| crystal | space group | system | theory | N(E) within ~0.4 eV of EF [states/eV per atom] |
|---|---|---|---|---|
| hexagonal TaMoC2 | P-6m2, No. 187 | neutral molybdenum vacancy defect (VMo), 36-atom cell | r2SCAN meta-GGA | 0.424 |